First-principles data

Compound & System & Method & Remark & Result \\
\hline
Rh(C$_2$H$_4$)(CO)$_2$* → Rh(CO)$_2$* + C$_2$H$_4$* on Al/Rh-terminated RhAl(110) & - & optB88-vdW//rev-vdW-DF2 & this method puts whole depositions too far uphill & reaction energy (each species adsorbed separately) -0.07 eV \\
amorphous Si$_3$N$_4$ with 4.3 NH$_2$ and 4.3 NH per 100 Å² of surface & reaction [C5H7O2]* + HfCp(OMe)3 → OMe* + [C5H7O2]Hf(C5H5)(OMe)2 (HfCp(OMe)3 = (cyclopentadienyl)trimethoxohafnium) at a full inhibitor layer of acetylacetone (enol) (bound by Hacac + NH2* → C5H7O2* + NH3; 3.4 per nm²), less one molecule per cell,, A = 1.16 nm² per cell & HSE06-D3(BJ)//r2SCAN+rVV10 & not checked against measurements; its edge-sharing tetrahedra may be unusually reactive; one patch of a glass that a learned potential made; the slab has a lower form & reaction energy (from the separated reactants to the adsorbed products) -1.63 eV; reaction energy (from the separated reactants to the separated products) -0.41 eV \\
CHOH* dissociation to COH* + H* at the (321) surface of molybdenum & - & optB88-vdW//rev-vdW-DF2 & not checked against measurements & reaction energy (each species adsorbed separately) -0.70 eV \\
bare Ru(0001) surface & reaction HfCp(OMe)3 → C8H13HfO3* + H* (by C-H scission; HfCp(OMe)3 = (cyclopentadienyl)trimethoxohafnium) at a full inhibitor layer of butanethiol (bound by BuSH → C4H9S* + ½ H2; 5.7 per nm²), less one molecule per cell,, A = 1.57 nm² per cell & rev-vdW-DF2//r2SCAN+rVV10 & not checked against measurements & reaction energy (from the separated reactants to the adsorbed products) 0.32 eV \\
C$_6$H$_6$(ad) → cyclo-CCHCHCHCHCH(ad) + H(ad) on nickel (111) & - & rev-vdW-DF2 & not checked against measurements & reaction energy (each species adsorbed separately) 0.74 eV \\
amorphous carbon-doped silicon oxide (SiCOH) with a methyl/Si molar ratio of unity (represented by Si$_{22}$C$_{22}$O$_{33}$H$_{66}$) & reaction Si-CH3 + NH3 → Si-NH2 + CH4 of one molecule with one Si-CH3 bond, lowest identified by screening such bonds & r2SCAN on r2SCAN+rVV10 geometries & the same calculation in r2SCAN+rVV10 missed its lab check on reaction energies; the glass is a bond-switching model & reaction energy (from the free gas and the empty glass, with the by-product removed to the gas, negative if favourable) -0.84 eV \\
SiO$_2$ (amorphous, dried, strained exposed Si, 1.4 free OH/nm²) & reaction Ge2H6 → GeH2(GeH3)* + H* (opening one of the surface's Si-O bonds), A = 1.45 nm² per cell & HSE06-D3(BJ)//r2SCAN+rVV10 & not checked against measurements; one patch of a glass that a learned potential made; the slab has a lower form & reaction energy (from the separated reactants to the adsorbed products) -1.23 eV \\
the reaction NH2N* → NH2* + N* on Ir(211) & - & RPBE//rev-vdW-DF2 & not checked against measurements & reaction energy (each species adsorbed separately) -1.53 eV \\
the reaction CH3CCHCCH2* → CH2CCHCCH2* + H* on Ni/Si-terminated NiSi(111) & - & rev-vdW-DF2 & not checked against measurements & reaction energy (each species adsorbed separately) -0.06 eV \\
Al(111) with a terrace Cl coverage of 3.6 nm⁻² & etch step *AlCl + *Cl → AlCl2(g) (the Al is an adatom, and takes Cl from the terrace), surface area of 1.10 nm² per cell & RPBE//r2SCAN+rVV10 & not checked against measurements; another form of the site takes a further ligand with no barrier; other bonds change too; the open-shell product is less sure & reaction energy (to the separated products) 0.87 eV \\
CCHCHCCHC* → CCHCHC* + CHC* on TiSi$_2$(021) (C49, Si-term., a < c < b) & - & r2SCAN+rVV10//rev-vdW-DF2 & not checked against measurements & reaction energy (each species adsorbed separately) 0.36 eV \\
amorphous HfO$_2$ with 6.7 OH/nm² & reaction Hf(NMe2)4 → HfC8H24N4(H)* (in which the surface's O-H bond parts, with what it took from the surface in brackets; Hf(NMe2)4 = tetrakis(dimethylamido)hafnium) at a full inhibitor layer of ethanethiol (bound by EtSH + OH* → C2H5S* + H2O; 3.3 per nm²), A = 1.19 nm² per cell & optB88-vdW//r2SCAN+rVV10 & not checked against measurements; one patch of a glass that a learned potential made & reaction energy (from the separated reactants to the adsorbed products) -1.63 eV \\
RuH$_2$(PF$_3$)$_2$* → RuH$_2$(PF$_3$)* + PF$_3$* on Al-terminated RuAl(100) & - & optB88-vdW//rev-vdW-DF2 & this method puts whole depositions too far uphill; an adsorbate has partly split & reaction energy (each species adsorbed separately) 0.08 eV \\
the reaction NH2* + O* → NH* + OH* on Si-terminated TaSi2(10-12) & - & rev-vdW-DF2 & not checked against measurements; the surface itself rearranges & reaction energy (each species adsorbed separately) 0.48 eV \\
bare Cu(111) surface & reaction [C8H20NSi]* + Hf(NMe2)4 → NMe2* + [C8H20NSi]Hf(NMe2)3* (Hf(NMe2)4 = tetrakis(dimethylamido)hafnium) at a full inhibitor layer of butyl(dimethylamino)dimethylsilane (bound by SiMe2(nBu)(NMe2) → SiC8H20N* + ½ H2; 1.3 per nm²), A = 1.48 nm² per cell & optB88-vdW//r2SCAN+rVV10 & not checked against measurements & reaction energy (from the separated reactants to the adsorbed products) 0.06 eV \\
amorphous WO3 with 4.1 OH per nm² (a model of tungsten's native oxide), carrying the product of O-H* + MoO2Cl2 → O-MoO2Cl* + HCl & reaction MoO2Cl* + H2 → (MoO2Cl·H2)* (with its H-H bond parted), A = 1.46 nm² per cell & rev-vdW-DF2//r2SCAN+rVV10 & not checked against measurements; one patch of a glass that a learned potential made; the path was followed in a higher electronic state; the precursor's own reaction is doubtful & reaction energy (from the separated reactants to the adsorbed products) 0.06 eV \\